According to r²SCAN, tetragonal Sc6InBi [P4/mmm, no. 123] has a wavelength (dip in reflectance) of 480 nm and a reflectance (dip in reflectance) of 39 %.
At the r²SCAN level, orthorhombic ScMoAl [Imma, no. 74] shows a wavelength (dip in reflectance) of 410 nm and a reflectance (dip in reflectance) of 49 %.